DFT results

## substitutional N at the O site in low-density amorphous InGaZnO4 (ρ = 4.75 g/cm³), at an O position whose bonds measured 1.86 and 1.89 Å to Ga and 2.23 Å to In before the defect was introduced
r2SCAN meta-GGA results
remark: a learned potential made the glass; not checked against measurements, and a related check on crystals missed; one site in one model
O vacancy filling energy relative to ½N2 (q = 0 empty, q = -1 filled, E_F at the CBM, negative if exothermic): -0.34 eV
O vacancy filling energy relative to ½N2 (q = +2 empty, q = -1 filled, E_F at the CBM, negative if exothermic): -0.47 eV

## fcc copper (100) surface with one adsorbed tantalum atom per cell, A = 102 Å² per surface cell
LAK + Boltzmann transport results
remark: the same calculation in r2SCAN missed its lab check
1 − p, with p the Fuchs specularity parameter (0 for specular reflection): 0.665
resistivity size-effect coefficient per surface, Δρ × t, thick-film limit: 7.59 μΩ cm nm
diffuse scattering cross section per defect: 67.3 Å²
increase in ρt over the clean surface, normalized to 1 defect per nm²: 7.68 μΩ cm nm

## aqueous equilibrium [Ce(H2O)8]³⁺ + Br⁻ ⇌ [CeBr(H2O)8]²⁺
ωB97M-V/SMD//B3LYP-D4 with no outer waters results
remark: this method missed its lab check; the method's mean absolute error on like measurements is 8.1 log units
common logarithm of the equilibrium binding constant at 25 °C: 3.1
ΔG° of reaction at 25 °C: -17.5 kJ/mol

## cubic carbon (space group Fd-3m), interstitial carbon, lowest-energy configuration for each charge state
HSE06 hybrid DFT results
variation in defect formation energy with Fermi level at the top of the valence band, charge state -1, isotropic volume change of -1.5%: 477 meV
variation in defect formation energy with Fermi level at the top of the valence band, charge state -1, isotropic volume change of +1.5%: -466 meV
change in defect formation energy at -2% biaxial strain in the (001) plane, most favorable orientation, charge state -1, Fermi level at the VBM: 145 meV
change in defect formation energy at +2% biaxial strain in the (001) plane, most favorable orientation, charge state -1, Fermi level at the VBM: -1911 meV
change in defect formation energy at -1% strain under uniaxial stress along [110] for charge state -1, most favorable orientation, Fermi level at the VBM: 15 meV
change in defect formation energy at +1% strain under uniaxial stress along [110] for charge state -1, most favorable orientation, Fermi level at the VBM: -483 meV

## the gas-phase ion-pair formation e⁻ + ZrClBr3 → ZrClBr2⁺ + Br⁻ + e⁻
r2SCAN-D4//ωB97X-D3(BJ) results
remark: not checked against measurements
0 K thermochemical threshold energy: 8.60 eV

## Au(111) (clean surface), ordered monolayer of the phosphonic acid C8H19O3P (R-PO(OH)2 → RPO3H* + ½ H2, R = octyl), grafting density 3.92 molecules/nm², 2 per simulation cell
optB88-vdW on rev-vdW-DF2 geometries results
remark: not checked against measurements; without the herringbone reconstruction
grafting energy per molecule from the vapour onto the ungrafted surface (favourable when negative): -1.35 eV

## thermal ALD of RhAl on Al/Rh-terminated RhAl(110) from RhCl3, then Al(CH3)3, doses: 10 Pa for 2 s then 100 Pa for 10 s, with 5 s purges
a mean-field microkinetic model on r2SCAN+rVV10//rev-vdW-DF2 (worse than guessing on published processes) results
remark: this model missed its lab check; growth from the precursor alone may be false; saturation is unsure, as dense layers rebuild the surface; unlimited, CVD-like growth from an endless supply of gas, off the film's composition, with solid C favoured
net Al growth per cycle at 400 °C: 0.55 atoms/nm²
net Rh growth per cycle at 400 °C: 6.4 atoms/nm²

## Rh (space group Fm-3m), interstitial He, most stable site, He next to 6 Rh
r2SCAN meta-GGA results
partial charge on helium from Bader analysis: -0.10 e
V_Bader(He): 3.1 Å^3